DFT results

dissociative electron attachment to gas-phase BFCl2 yielding BCl2⁻ + F
functional: PBE0-D3(BJ)//ωB97X-D3(BJ)
remark: not checked against measurements
0 K thermochemical threshold energy: 5.74 eV

gas-phase dissociative ionization e⁻ + AlMe2(NEt2) → AlMe(NEt2)⁺ + CH3 + 2 e⁻
functional: B2GP-PLYP-D3(BJ)//ωB97X-D3(BJ)
remark: not checked against measurements
0 K thermochemical threshold energy: 9.23 eV

gas-phase dissociative electron attachment e⁻ + HfCpMe → HfCp⁻ + CH3
functional: CCSD(T)//ωB97X-D3(BJ)
remark: not checked against measurements; spin-contaminated
0 K thermochemical threshold energy: 2.55 eV

the gas-phase ion-pair formation e⁻ + GeF3Br → GeF2Br⁺ + F⁻ + e⁻
functional: B2GP-PLYP-D3(BJ)//ωB97X-D3(BJ)
remark: not checked against measurements
0 K thermochemical threshold energy: 10.96 eV

gas-phase dissociative electron attachment e⁻ + TiCpF2 → TiF2⁻ + Cp
functional: PBE0-D3(BJ)//ωB97X-D3(BJ)
remark: not checked against measurements
0 K thermochemical threshold energy: 3.24 eV

gas-phase dissociative electron attachment e⁻ + Si(NMe2)3(OiPr) → Si(NMe2)2(OiPr) + NMe2⁻
functional: r2SCAN-D4//ωB97X-D3(BJ)
remark: not checked against measurements
0 K thermochemical threshold energy: 3.48 eV

the gas-phase ion-pair formation e⁻ + PMe3 → PMe2⁺ + CH3⁻ + e⁻
functional: r2SCAN-D4//ωB97X-D3(BJ)
remark: not checked against measurements
0 K thermochemical threshold energy: 10.99 eV

dissociative electron attachment to gas-phase TaCl2Br2 yielding TaCl2Br⁻ + Br
functional: ωB97M-V//ωB97X-D3(BJ)
remark: not checked against measurements
0 K thermochemical threshold energy: 2.17 eV

gas-phase EI fragmentation pathway Zr(O)H + e⁻ → ZrO + H⁺ + 2e⁻
functional: B2GP-PLYP-D3(BJ)//ωB97X-D3(BJ)
remark: not checked against measurements; a ground state's spin is unsure
0 K thermochemical threshold energy: 16.28 eV

gas-phase ion-pair formation e⁻ + GeMe3(iPr) → GeMe2(iPr)⁺ + CH3⁻ + e⁻
functional: r2SCAN-D4//ωB97X-D3(BJ)
remark: not checked against measurements
0 K thermochemical threshold energy: 9.54 eV

the gas-phase ion-pair formation e⁻ + GeH(NH2)3 → GeH(NH2)2⁺ + NH2⁻ + e⁻
functional: r2SCAN-D4//ωB97X-D3(BJ)
remark: not checked against measurements
0 K thermochemical threshold energy: 9.28 eV

the gas-phase dissociative electron attachment e⁻ + Se(SiH3) → Se + SiH3⁻
functional: CCSD(T)//ωB97X-D3(BJ)
remark: not checked against measurements
0 K thermochemical threshold energy: 1.71 eV

gas-phase dissociative electron attachment e⁻ + InCl2(SMe) → InCl2 + SMe⁻
functional: CCSD(T)//ωB97X-D3(BJ)
remark: not checked against measurements
0 K thermochemical threshold energy: 1.03 eV

gas-phase dissociative ionization e⁻ + SiHMeCl → SiMeCl⁺ + H + 2 e⁻
functional: CCSD(T)//ωB97X-D3(BJ)
remark: not checked against measurements
0 K thermochemical threshold energy: 11.04 eV

the gas-phase dissociative electron attachment e⁻ + Ag(allyl) → Ag⁻ + allyl
functional: B2GP-PLYP-D3(BJ)//ωB97X-D3(BJ)
remark: not checked against measurements
0 K thermochemical threshold energy: 0.15 eV

reaction C2H4(g) + e⁻ → CH2⁺(g) + CH2(g) + 2e⁻, parent molecule: ethylene
functional: ωB97M-V//ωB97X-D3(BJ)
0 K thermochemical threshold energy: 17.73 eV

dissociative electron attachment to gas-phase MoCl5(NH2) yielding MoCl4(NH2)⁻ + Cl
functional: r2SCAN-D4//ωB97X-D3(BJ)
remark: not checked against measurements
0 K thermochemical threshold energy: -2.00 eV

gas-phase dissociative ionization e⁻ + Sn(tBu) → Sn + tBu⁺ + 2 e⁻
functional: PBE0-D3(BJ)//ωB97X-D3(BJ)
remark: not checked against measurements; an atom's spin-orbit lowering may be too small
0 K thermochemical threshold energy: 8.43 eV

the gas-phase dissociative ionization e⁻ + Ti(MeCp)F3 → Ti(MeCp)F2⁺ + F + 2 e⁻
functional: B2GP-PLYP-D3(BJ)//ωB97X-D3(BJ)
remark: not checked against measurements
0 K thermochemical threshold energy: 12.87 eV

gas-phase ion-pair formation e⁻ + NEtMe → C2H5⁻ + NMe⁺ (rearranged) + e⁻, parent molecule: ethylmethylaminyl radical
functional: PBE0-D3(BJ)//ωB97X-D3(BJ)
remark: not checked against measurements
0 K thermochemical threshold energy: 11.08 eV

gas-phase EI fragmentation pathway NiHCl + e⁻ → NiH + Cl⁺ + 2e⁻
functional: ωB97M-V//ωB97X-D3(BJ)
remark: not checked against measurements
0 K thermochemical threshold energy: 16.37 eV

Co(CO)2⁺ + SiCl3⁻ channel in the electron-impact ion-pair dissociation of gas-phase Co(SiCl3)(CO)2
functional: ωB97M-V//ωB97X-D3(BJ)
remark: not checked against measurements; a ground state's spin is unsure
0 K thermochemical threshold energy: 5.93 eV

the gas-phase dissociative ionization e⁻ + SiPhF3 → SiF3⁺ + Ph + 2 e⁻
functional: PBE0-D3(BJ)//ωB97X-D3(BJ)
remark: not checked against measurements
0 K thermochemical threshold energy: 13.77 eV

Br⁻ formation from gaseous CBrI3 by electron-induced ion-pair dissociation, leaving CI3⁺
functional: CCSD(T)//ωB97X-D3(BJ)
remark: not checked against measurements
0 K thermochemical threshold energy: 6.34 eV